When a columbite MgNb₂O₆(010)/orthorhombic GdAlO₃(100) junction is calculated with r2SCAN+rVV10 with HSE06 band edges (remark: 4f levels left out), the valence offset (film less substrate) is -1.15 eV and the conduction offset (film less substrate) is -2.80 eV. We ran r2SCAN+rVV10 with HSE06 band edges on a trigonal BaMg₂Sb₂(0001)/orthorhombic OsAs₂(010) junction and found that its valence offset (film less substrate) is 0.69 eV and its conduction offset (film less substrate) is 0.60 eV. When a chalcopyrite MgGeAs₂(001)/orthorhombic Ba₂PdF₆(100) junction is calculated with r2SCAN+rVV10 with HSE06 band edges, the valence offset (film less substrate) is 2.77 eV and the conduction offset (film less substrate) is 0.26 eV. We ran r2SCAN+rVV10 with HSE06 band edges on a cubic InAs(100)/tetragonal ZnGa₂Te₄(100) junction and found that its valence offset (film less substrate) is -0.03 eV and its conduction offset (film less substrate) is -1.27 eV. We ran r2SCAN+rVV10 with HSE06 band edges on a cubic SrSe(100)/monoclinic HfSe₃(001) junction and found that its valence offset (film less substrate) is 0.20 eV and its conduction offset (film less substrate) is 2.31 eV. We ran r2SCAN+rVV10 with HSE06 band edges on a trigonal MgAl₂C₂(101̄1)/orthorhombic BaCu₂Se₂(100) junction and found that its valence offset (film less substrate) is 0.08 eV and its conduction offset (film less substrate) is 0.92 eV. When a tetragonal InGaAs₂(100) [zincblende (110)]/cubic InAs(110) junction is calculated with r2SCAN+rVV10 with dielectric-dependent hybrid r2SCAN band edges (remark: not checked against measurements), the valence offset (film less substrate) is 0.03 eV and the conduction offset (film less substrate) is 0.33 eV. When a trigonal BaMg₂Sb₂(101̄1)/hexagonal BeO(112̄0) junction is calculated with r2SCAN+rVV10 with HSE06 band edges, the valence offset (film less substrate) is 5.40 eV and the conduction offset (film less substrate) is -3.02 eV.